Simulation summary

| crystal | system | theory | remark | result |
|---|---|---|---|---|
| non-crystalline InGaZnO4 formed by cooling at 3 kelvin per picosecond | Zn atom (neighbours O at 1.95, 1.98, 1.98 and 1.99 Å; H at 1.94 Å; nearest metal Ga at 2.95 Å; 1.94 Å from the defect) at interstitial H (charge 0; as H on metal; nearest metals Zn at 1.8 Å, Zn at 1.9 Å, Ga at 2.5 Å, Zn at 2.8 Å and Ga at 3.2 Å) | LAK on r²SCAN geometries | a learned potential made the glass; the structure isn't a minimum in HSE06; the isotropic part lacks core polarization; this form is never the stable one in HSE06 | isotropic ⁶⁷Zn hyperfine coupling constant -27.2 MHz; principal ⁶⁷Zn hyperfine coupling constant of smallest magnitude -12.9 MHz; ⁶⁷Zn hyperfine principal value (intermediate in magnitude) -30.2 MHz; ⁶⁷Zn hyperfine principal value (largest in magnitude) -38.4 MHz |
| isolated neutral S–Ge diatomic system | most stable electronic state found, E = 0 for the dissociated atoms | scalar-relativistic ωB97M-V | not checked against measurements | energy relative to the separated atoms at R = 0.5 Å 1012.6 eV; energy relative to the separated atoms at R = 0.6 Å 560.4 eV; energy relative to the separated atoms at R = 0.7 Å 317.3 eV; energy relative to the separated atoms at R = 0.8 Å 190.9 eV; energy relative to the separated atoms at R = 0.9 Å 120.7 eV; energy relative to the separated atoms at R = 1 Å 78.09 eV |